Simulation summary

HSE06 ΔSCF on r2SCAN geometries predicts that a Zn atom (neighbours O at 1.89, 1.93, 1.94 and 2.19 Å; nearest metal Ga at 2.77 Å; 2.83 Å from the defect) at an O vacancy (charge +2; the missing O was bonded to 1 In, 2 Ga and 1 Zn; nearest metals Ga at 2.1 Å, Ga at 2.2 Å, In at 2.5 Å, Zn at 2.8 Å and Ga at 3.7 Å) in amorphous InGaZnO4 of low density (5.53 g/cm³) (remark: not checked against measurements; a learned potential made the glass; without the cell's charged background, about 0.2 eV higher per unit of positive charge) has a Zn 2p core-level shift (CLS) from the mean Zn binding energy in the pristine film of 0.65 eV.